Simulation summary

CH3N(CH)CH3* + O* -> CH3N(C)CH3* + OH* on Ru (0001) was studied in harmonic transition-state theory on optB88-vdW//rev-vdW-DF2 (remark: the same calculation in rev-vdW-DF2 missed its lab check on barriers), where its log10 of the forward reaction rate per site in s⁻¹ at unit coverages and 200 °C equals 0.7, its log10 of the forward reaction rate per site in s⁻¹ at unit coverages and 300 °C equals 3.0, its log10 of the forward reaction rate per site in s⁻¹ at unit coverages and 400 °C equals 4.6 and its log₁₀(k_−1/s⁻¹), reverse step, per site with θ = 1 for each reacting adsorbate, T = 300 °C equals 3.0.
the surface reaction C5H5* → cyclo[CCHCHCHCH]* + H* over Mo(321) was studied in harmonic transition-state theory on RPBE//rev-vdW-DF2, where its log10(k_1/s⁻¹), forward step, T = 200 °C equals 6.8, its log10(k_1/s⁻¹), forward step, T = 300 °C equals 7.8, its log10(k_1/s⁻¹), forward step, T = 400 °C equals 8.6 and its log₁₀(k_−1/s⁻¹), reverse step, per site with θ = 1 for each reacting adsorbate, T = 300 °C equals 4.8.